crystal  space group  functional  remark  highest zone-center phonon [cm⁻¹]
tetragonal MoCo4Ta5  P4/mmm  PBEsol  without LO-TO splitting  243
tetragonal Pt5ScAs  P4/mmm  PET-OMat-S (machine-learned potential)  without LO-TO splitting  255
tetragonal TiCdCs2O4  I-4  r²SCAN+D3(BJ)  without LO-TO splitting  786
orthorhombic Sn4Ca2Ba  Immm  r2SCAN  without LO-TO splitting  177
monoclinic RbSbF4  C2  SevenNet-0 (machine-learned potential)  without LO-TO splitting  481
monoclinic Sn8AuPdLa4  Cm  MACE-MPA-0 (machine-learned potential)  without LO-TO splitting  193
tetragonal Cd2CoMn  P4/mmm  rVV10  without LO-TO splitting  215
TiRuAs  P-62m  PET-OMat-S (machine-learned potential)  without LO-TO splitting  287